First-principles data

We ran r2SCAN+rVV10 on an atomically thin sheet of Hf₄ZrSe₁₀ (C2/m) (2-layer slab) and found that its ionization energy is 5.90 eV. We ran PBE+D4 on an atomically thin sheet of MgZnBr₄ (P2/m) (1 monolayer) and found that its ionization energy is 7.09 eV. When the (110) facet of LiAgCl₂ (P4/mmm) (5.3 Å thick layer) is calculated with HSE06@PBE, the ionization energy is 6.50 eV. We ran DFT (PBE) on the (100) facet of SiGe (I4̄m2) (7.9 Å film with H-terminated surfaces) and found that its ionization energy is 4.57 eV. We ran DFT (PBEsol) on the (112̄0) facet of Sn₂GeSi (P3m1) (6.3 Å film with H-terminated surfaces) and found that its ionization energy is 5.00 eV. We ran rSCAN on the (11-20) surface of wurtzite HgS (P63mc) (10.4 Å film) (remark: doubtful: the cells may differ in a second way, such as a distortion that only some of them made, so their differences needn't come from the stated change) and found that its ionization energy is 5.65 eV. As measured, HgS (phase not stated) has an ionisation energy of 5.9 eV (photoelectric threshold). We ran PBEsol+D3 on the (010) surface of Bi3SbSeTe5 (Cm) (4.3 Å film) and found that its ionization energy is 4.56 eV. We ran DFT (PBEsol) on the (11-20) surface of SnSi2Ge3 (P3m1) (8.1 Å film, hydrogen-capped) and found that its ionization energy is 4.53 eV.